First-principles data

Within DFT-r2SCAN, Ag2KCs3As2 (Pm, #6) (remark: doubtful) is found to have a static k value of 11.6.